First-principles data

## NbNi2Ru (P4/mmm, tetragonal)
DFT (r2SCAN) results
mean Bader charge (Nb): 1.30 e
mean Bader charge (Ni): -0.33 e
mean Bader charge (Ru): -0.63 e

## LiAgSnBr4 (Imma, orthorhombic)
r²SCAN+rVV10 results
band centre from the valence band top (filled shells, Br 4p): -2.50 eV

## CdHf(PO4)2 (C2/m, monoclinic)
DFT (r2SCAN) results
field gradient Vzz (Cd): -18.3 ×10²¹ V/m²
field gradient's asymmetry (Cd): 0.36
field gradient Vzz (Hf): -19.4 ×10²¹ V/m²
field gradient's asymmetry (Hf): 0.15
quadrupole coupling size (Hf): 1583 MHz
highest NQR line (Hf): 338 MHz

## Cs2RbSrF5 (Immm)
DFT (r2SCAN) results
formation energy: -3.2 eV per atom

## Sr2Pd4AgBi3 (P-4m2, tetragonal)
r²SCAN+rVV10 results
density: 9.23 g/cm³

## PdPt5Se12 (C2/m, monoclinic)
r²SCAN+rVV10 results
elastic constant (C11): 152 GPa
elastic constant (C12): 54.3 GPa
elastic constant (C13): 23.6 GPa
elastic constant (C22): 152 GPa
elastic constant (C23): 23.7 GPa
elastic constant (C33): 33.6 GPa

## SrCo(PO4)2 (C2/m, monoclinic)
r²SCAN+U results
distance to the next valence band of its spin: 0.03 eV

## Ag14ZnSn (Amm2, orthorhombic)
DFT (r2SCAN) results
electrons per atom (filled shells, Sn 5p): 3.3
band centre from the Fermi level (filled shells, Sn 5p): -3.63 eV